wurtzite AlAs (P63mc), at 4 GPa by HSE03 => calculated lowest direct bandgap 2.523 eV [measured: AlAs (zinc blende, F-43m) at ambient pressure: smallest direct gap = 3.03 eV (300 K)]
monoclinic BiSbTe5 (Cm), -1% uniaxial strain parallel to [010] by GW (G0W0@PBEsol) => calculated lowest direct bandgap 0.809 eV
monoclinic Ga2S3 (Cc), external pressure of 2 GPa by MN12-SX => calculated lowest direct bandgap 3.139 eV [measured: Ga2S3 (Cc) at ambient pressure: band gap = 3.2 eV]
tetragonal CsInSe2 (I-4m2), cell parameters taken from CsInTe2 by GGA-PBEsol => calculated lowest direct bandgap 0.551 eV
rhombohedral CdS (R3m), ε_biax = +0.75% in the (0001) plane by vdW-DF3-opt1 => calculated lowest direct bandgap 0.910 eV [measured: unstrained CdS (P63mc): band gap = 2.5 eV (298 K)]
hexagonal Sc5C3N (P63mc) by HSEsol => calculated lowest direct bandgap 0.585 eV
orthorhombic ordered Sn0.125Ge0.125Si0.75 (Pmm2), [010]–[001] shear strain: +4.5% by HSE06 => calculated lowest direct bandgap 0.781 eV, strain energy 9.726 meV/atom, shearing stress (τ) 3.145 GPa
trigonal InSnSe3 (P-31m) by rMS-RPBEl => calculated lowest direct bandgap 0.859 eV
ilmenite-type SnTiO3 (R-3) by GLLB-SC => calculated lowest direct bandgap 2.651 eV
monoclinic Na2ThAu2Se4 (C2/m) by HSE06 => calculated lowest direct bandgap 0.675 eV, harmonic mean of the directional hole effective masses 0.314 mₑ
trigonal ordered AlP0.5As0.5 (P3m1), -1.5% uniaxial strain parallel to [0001] by DD-r²SCANH => calculated lowest direct bandgap 2.921 eV
tetragonal InB4P4Sb (I-4) by WC => calculated lowest direct bandgap 1.449 eV
orthorhombic BaMg2O3 (Immm), external pressure of 8 GPa by HSE06 => calculated lowest direct bandgap 5.154 eV
trigonal AsSeCl (P3m1), ε_biax = +3% in the (0001) plane by rVV10 => calculated lowest direct bandgap 0.886 eV
Mg2Zn2SeTe3 (Cm) by HSE06 => calculated lowest direct bandgap 2.221 eV
rhombohedral Cs2K2ZnP2 (R-3m) by HSEsol => calculated lowest direct bandgap 1.803 eV